DFT results

Task: estimate the transition-state theory on rev-vdW-DF2//r²SCAN+rVV10 result for the reaction [C5H7O2]* + Mo(CO)6 → [C5H7O2]Mo(CO)5* + CO at a full inhibitor layer of acetylacetone (enol) (bound by Hacac → C5H7O2* + ½ H2; 3.4 per nm²) on pristine TiN(100) (1.78 nm² surface unit cell, gas-phase pressure of 10 Pa) (remark: not checked against measurements; from a constrained structure, not a true saddle; its electronic state is in doubt; with estimated vibrations).
Answer: log10 of the rate constant of the reaction from the adsorbed state in s⁻¹ (250 °C) -30.4

Task: estimate the transition-state theory on optB88-vdW//r²SCAN+rVV10 result for the reaction Ru(EtCp)2 → C14H17Ru* + H* (by C-H scission; Ru(EtCp)2 = bis(ethylcyclopentadienyl)ruthenium) at a full inhibitor layer of pyridine (bound by pyridine → C5H4N* + H*; 2.0 per nm²), less one molecule per cell, on amorphous MoO3 with an OH density of 4.1 nm⁻², as a model of native Mo oxide (1.46 nm² surface unit cell, gas-phase pressure of 10 Pa) (remark: not checked against measurements; an unconfirmed saddle; its electronic state is in doubt; one patch of a glass that a learned potential made; with estimated vibrations).
Answer: log10 of the rate constant of the reaction from the adsorbed state in s⁻¹ (250 °C) -8.7

Q: What does transition-state theory on optB88-vdW//r²SCAN+rVV10 give for the reaction Si(OH)(OtBu)3 → Si(OH)(OtBu)2* + OtBu* (Si(OH)(OtBu)3 = tris(tert-butoxy)(hydroxy)silane) at a full inhibitor layer of aniline (bound by aniline → C6H6N* + ½ H2; 2.6 per nm²) on bare Mo(110) surface (1.54 nm² surface unit cell, gas-phase pressure of 10 Pa) (remark: not checked against measurements; from a constrained structure, not a true saddle; with estimated vibrations)?
A: The log10 of the rate constant of the reaction from the adsorbed state in s⁻¹ (250 °C) is -34.7.

Q: What does transition-state theory on optB88-vdW//r²SCAN+rVV10 give for the reaction Ta(NtBu)(NMe2)3 → Ta(NtBu)(NMe2)2* + NMe2* (Ta(NtBu)(NMe2)3 = (tert-butylimido)tris(dimethylamido)tantalum) at a full inhibitor layer of aniline (bound by aniline → C6H6N* + ½ H2; 2.7 per nm²) on bare W(110) surface (1.48 nm² surface unit cell, gas-phase pressure of 10 Pa) (remark: not checked against measurements; the inhibitors move aside, over an unknown barrier; with estimated vibrations)?
A: The log10 of the rate constant of the reaction from the adsorbed state in s⁻¹ (250 °C) is -6.6.

Q: What does transition-state theory on rev-vdW-DF2//r²SCAN+rVV10 give for the reaction Ru(EtCp)2 → Ru(EtCp)* + EtCp* (Ru(EtCp)2 = bis(ethylcyclopentadienyl)ruthenium) at a full inhibitor layer of butanethiol (bound by BuSH + OH* → C4H9S* + H2O; 5.5 per nm²) on hydroxylated wurtzite ZnO(0001), with 5.6 bridging OH per nm² (1.44 nm² cell, gas at 10 Pa) (remark: not checked against measurements; from a constrained structure, not a true saddle; the polar slab has an unscreened field; with estimated vibrations)?
A: The log10 of the rate constant of the reaction from the adsorbed state in s⁻¹ (250 °C) is -85.2.

Q: What does transition-state theory on HSE06-D3(BJ)//r²SCAN+rVV10 give for the reaction MoO2Cl2 → MoO2Cl* + Cl* at a full inhibitor layer of 3-hexyne (bound by hexyne + H* → C6H11*; 2.8 per nm²) on OH-terminated wz-CoO(0001), 5.7 bridge-bonded OH per nm², a model for cobalt's native oxide (1.40 nm² surface unit cell, gas-phase pressure of 10 Pa) (remark: not checked against measurements; from a constrained structure, not a true saddle; the top may be a constrained point on the way into the layer; with estimated vibrations)?
A: The log10 of the rate constant of the reaction from the adsorbed state in s⁻¹ (400 °C) is 3.1.

Q: What does transition-state theory on rev-vdW-DF2//r²SCAN+rVV10 give for the reaction HfI4 → HfI4* (between the inhibitors) at a full inhibitor layer of (dimethylamino)trimethylsilane (bound by SiMe3(NMe2) + H* → SiC3H9* + C2H7N; 2.5 per nm²), less one molecule per cell, on non-crystalline HfO2 with 6.7 surface OH groups per square nanometer (1.19 nm² surface unit cell, gas-phase pressure of 10 Pa) (remark: not checked against measurements; a higher saddle may lie on the way; a lower path may exist; from a constrained structure, not a true saddle; one patch of a glass that a learned potential made; the top may be a constrained point on the way into the layer; with estimated vibrations)?
A: The log10 of the rate constant of the reaction from the adsorbed state in s⁻¹ (250 °C) is 5.3.

Q: What does transition-state theory on rev-vdW-DF2//r²SCAN+rVV10 give for the reaction [C6H6N]* + Ru(EtCp)2 → EtCp* + [C6H6N]Ru(EtCp) (Ru(EtCp)2 = bis(ethylcyclopentadienyl)ruthenium) at a full inhibitor layer of aniline (bound by aniline → C6H6N* + ½ H2; 4.3 per nm²) on pristine NiAl(110) (0.92 nm² surface unit cell, gas-phase pressure of 10 Pa) (remark: not checked against measurements; a structure isn't fully relaxed; a surface atom is drawn up, over an unknown barrier; from a constrained structure, not a true saddle; with estimated vibrations)?
A: The log10 of the rate constant of the reaction from the adsorbed state in s⁻¹ (250 °C) is -35.8.

Task: estimate the transition-state theory on ωB97M-V//r²SCAN+rVV10 result for the reaction O-H* + Ru(dmbd)(CO)3 → O-Ru(CO)3(dmbd·H)* (Ru(dmbd)(CO)3 = tricarbonyl(2,3-dimethylbutadiene)ruthenium) on hydroxyl-covered hexagonal La2O3(0001) (OH coverage 10.0 nm⁻²) (1.20 nm² surface unit cell, gas-phase pressure of 10 Pa) (remark: r2SCAN+rVV10 missed its lab check on sticking probabilities; a lower path may exist; other bonds change too; the slab has a lower form; the surface has many forms, and lower ones may exist; with estimated vibrations).
Answer: log10 of the rate constant of the reaction from the adsorbed state in s⁻¹ (250 °C) -7.0

Task: estimate the transition-state theory on optB88-vdW//r²SCAN+rVV10 result for the reaction [CH3S]* + Ru(tmm)(CO)3 → [CH3S]Ru(tmm)(CO)2* + CO (Ru(tmm)(CO)3 = tricarbonyl(trimethylenemethane)ruthenium) at a full inhibitor layer of methanethiol (bound by MeSH → CH3S* + ½ H2; 6.1 per nm²) on bare Cu(111) surface (1.48 nm² surface unit cell, gas-phase pressure of 10 Pa) (remark: not checked against measurements; an unconfirmed saddle; with estimated vibrations).
Answer: log10 of the rate constant of the reaction from the adsorbed state in s⁻¹ (250 °C) -5.8 and log10 of the reaction probability per collision (250 °C) -17.9

Q: What does transition-state theory on rev-vdW-DF2//r²SCAN+rVV10 give for the reaction Si-H* + HfCp(NMe2)3 → Si-Hf(NMe2)3* + CpH (HfCp(NMe2)3 = (cyclopentadienyl)tris(dimethylamido)hafnium) on H/Si(110) (1 H on each first-layer Si) (1.25 nm² surface unit cell, gas-phase pressure of 10 Pa) (remark: this method missed its lab check on sticking probabilities; with estimated vibrations)?
A: The log10 of the rate constant of the reaction from the adsorbed state in s⁻¹ (250 °C) is -8.9.

Q: What does transition-state theory on optB88-vdW//r²SCAN+rVV10 give for the reaction [C7H5O2]* + MoCl5 → Cl* + [C7H5O2]MoCl4 at a full inhibitor layer of benzoic acid (bound by PhCOOH + OH* → C7H5O2* + H2O; 3.4 per nm²), less one molecule per cell, on non-crystalline SiO2 with 4.1 surface OH groups per square nanometer (1.45 nm² surface unit cell, gas-phase pressure of 10 Pa) (remark: not checked against measurements; one patch of a glass that a learned potential made; the slab has a lower form; with estimated vibrations)?
A: The log10 of the rate constant of the reaction from the adsorbed state in s⁻¹ (400 °C) is -2.9.

Task: estimate the transition-state theory on ωB97M-V//r²SCAN+rVV10 result for the reaction Ru(chd)(CO)2* + H2 → RuH(CO)2(chd·H)* on hydroxylated monoclinic ZrO2(-111), with 4.5 bridging OH per nm², carrying the product of Ru(chd)(CO)3 → Ru(chd)(CO)2* + CO (1.33 nm² surface unit cell, gas-phase pressure of 10 Pa) (remark: not checked against measurements; other bonds change too; the adsorbed and transition states count from slightly different forms of the surface; the reference surface relaxed to a lower form; the saddle may be that of another motion; with estimated vibrations).
Answer: log10 of the rate constant of the reaction from the adsorbed state in s⁻¹ (250 °C) 4.7

Task: estimate the transition-state theory on optB88-vdW//r²SCAN+rVV10 result for the reaction Mo(CO)2(NO)* + H2 → MoH(CO)2(NO)* + H* (with that H on an atom that held the fragment) on amorphous WO3 with 4.1 OH per nm² (a model of tungsten's native oxide), carrying the product of O-H* + Mo(MeCp)(CO)2(NO) → O-Mo(CO)2(NO)* + MeCpH (1.46 nm² surface unit cell, gas-phase pressure of 10 Pa) (remark: not checked against measurements; a lower path may exist; includes a rearrangement of the surface; one patch of a glass that a learned potential made; the path was followed in a higher electronic state; the precursor's own reaction is doubtful; with estimated vibrations).
Answer: log10 of the rate constant of the reaction from the adsorbed state in s⁻¹ (250 °C) 1.1

Task: estimate the transition-state theory on HSE06-D3(BJ)//r²SCAN+rVV10 result for the reaction Si-H* + GeCl4 → Si-GeCl3* + HCl on Si0.5Ge0.5(100)-(2×1) with the dangling bond of each dimer atom saturated by one H (1.22 nm² surface unit cell, gas-phase pressure of 10 Pa) (remark: r2SCAN+rVV10 missed its lab check on sticking probabilities; one random arrangement of the alloy; other bonds change too; with estimated vibrations).
Answer: log10 of the rate constant of the reaction from the adsorbed state in s⁻¹ (250 °C) -2.9

Task: estimate the transition-state theory on rev-vdW-DF2//r²SCAN+rVV10 result for the reaction [C5H6O2]H* + CoCp2 → [C5H6O2]Co(C5H5)* + CpH (CoCp2 = bis(cyclopentadienyl)cobalt) at a full inhibitor layer of acetylacetone (enol) (bound by Hacac → C5H7O2* + ½ H2; 2.5 per nm²), less one molecule per cell, on bare Ru(0001) (1.57 nm² cell, gas at 10 Pa) (remark: not checked against measurements; a structure isn't fully relaxed; from a constrained structure, not a true saddle; with estimated vibrations).
Answer: log10 of the rate constant of the reaction from the adsorbed state in s⁻¹ (250 °C) -14.4

Q: What does transition-state theory on ωB97M-V//r²SCAN+rVV10 give for the reaction SiMe2(NMe2)2 → SiMe2(NMe2)* + NMe2* (with one of the surface's OH pulled off it and onto the Si in the product's settled form, so that the unit has no bond to the surface; SiMe2(NMe2)2 = bis(dimethylamino)dimethylsilane) on non-crystalline Al2O3 with 7.2 surface OH groups per square nanometer (1.11 nm² surface unit cell, gas-phase pressure of 10 Pa) (remark: r2SCAN+rVV10 missed its lab check on sticking probabilities; one patch of a glass that a learned potential made; other bonds change too; the saddle covers only part of the step; the slab has a lower form; with estimated vibrations)?
A: The log10 of the rate constant of the reaction from the adsorbed state in s⁻¹ (250 °C) is -5.1.

Task: estimate the transition-state theory on rev-vdW-DF2//r²SCAN+rVV10 result for the reaction Ru(C5H5)* + H2 → RuH* + CpH on amorphous TiO2 with 4.1 OH per nm², carrying the product of O-H* + RuCp2 → O-Ru(C5H5)* + CpH (1.46 nm² cell, gas at 10 Pa) (remark: not checked against measurements; a higher saddle may lie on the way; includes a rearrangement of the surface; one patch of a glass that a learned potential made; the adsorbed and transition states count from slightly different forms of the surface; the reference surface relaxed to a lower form; with estimated vibrations).
Answer: log10 of the rate constant of the reaction from the adsorbed state in s⁻¹ (250 °C) 0.5

Task: estimate the transition-state theory on optB88-vdW//r²SCAN+rVV10 result for the reaction [C5H7O2]* + Hf(NMe2)4 → NMe2* + [C5H7O2]Hf(NMe2)3* (Hf(NMe2)4 = tetrakis(dimethylamido)hafnium) at a full inhibitor layer of acetylacetone (enol) (bound by Hacac → C5H7O2* + H*; 2.6 per nm²) on bare C54-TiSi2(001) (1.57 nm² cell, gas at 10 Pa) (remark: not checked against measurements; from a constrained structure, not a true saddle; the slab has a lower form; with estimated vibrations).
Answer: log10 of the rate constant of the reaction from the adsorbed state in s⁻¹ (250 °C) -10.2

Task: estimate the transition-state theory on rev-vdW-DF2//r²SCAN+rVV10 result for the reaction Mo(cht)(CO)2* + H2 → MoH(CO)2(cht·H)* on Cu2O(100) with 5.6 bridging OH per nm² (a model of copper's native oxide), carrying the product of Mo(cht)(CO)3 → Mo(cht)(CO)2* + CO (1.43 nm² surface unit cell, gas-phase pressure of 10 Pa) (remark: not checked against measurements; the reference surface relaxed to a lower form; with estimated vibrations).
Answer: log10 of the rate constant of the reaction from the adsorbed state in s⁻¹ (250 °C) 0.3

Task: estimate the transition-state theory on rev-vdW-DF2//r²SCAN+rVV10 result for the reaction CoCp(CO)2 → Co(CO)2* + C5H5* (CoCp(CO)2 = dicarbonyl(cyclopentadienyl)cobalt) on bare Co(0001) surface (0.84 nm² surface unit cell, gas-phase pressure of 10 Pa) (remark: this method missed its lab check on sticking probabilities; a higher saddle may lie on the way; a lower path may exist; a structure isn't fully relaxed; an unconfirmed saddle; other bonds change too; with estimated vibrations).
Answer: log10 of the rate constant of the reaction from the adsorbed state in s⁻¹ (250 °C) 10.4

Q: What does transition-state theory on ωB97M-V//r²SCAN+rVV10 give for the reaction N-H* + Ru(EtCp)(NC4H4) → N-Ru(NC4H4)* + EtCpH (Ru(EtCp)(NC4H4) = (ethylcyclopentadienyl)(pyrrolyl)ruthenium) on NH2/NH-terminated amorphous Si3N4 (4.3 NH2/nm², 4.3 NH/nm²) (1.16 nm² surface unit cell, gas-phase pressure of 10 Pa) (remark: r2SCAN+rVV10 missed its lab check on sticking probabilities; its edge-sharing tetrahedra may be unusually reactive; one patch of a glass that a learned potential made; the slab has a lower form)?
A: The log10 of the rate constant of the reaction from the adsorbed state in s⁻¹ (250 °C) is -10.0.

Q: What does transition-state theory on rev-vdW-DF2//r²SCAN+rVV10 give for the reaction Hf(NMe2)4 → C8H23HfN4* + H* (by C-H scission; Hf(NMe2)4 = tetrakis(dimethylamido)hafnium) at a full inhibitor layer of aniline (bound by aniline → C6H6N* + ½ H2; 3.4 per nm²) on W-terminated WC(0001), bare (0.88 nm² surface unit cell, gas-phase pressure of 10 Pa) (remark: not checked against measurements; crowded by its periodic images; from a constrained structure, not a true saddle; the layer has a lower form; with estimated vibrations)?
A: The log10 of the rate constant of the reaction from the adsorbed state in s⁻¹ (250 °C) is -11.0.

Q: What does transition-state theory on rev-vdW-DF2//r²SCAN+rVV10 give for the reaction [C5H4N]* + HfCl4 → Cl* + [C5H4N]HfCl3* at a full inhibitor layer of pyridine (bound by pyridine → C5H4N* + ½ H2; 5.2 per nm²) on bare cubic TaN(100), distorted (1.54 nm² cell, gas at 10 Pa) (remark: not checked against measurements; from a constrained structure, not a true saddle; its electronic state is in doubt; the ideal slab's distortion is peculiar to this cell; the reference layer relaxed to a lower form; with estimated vibrations)?
A: The log10 of the rate constant of the reaction from the adsorbed state in s⁻¹ (250 °C) is -29.6.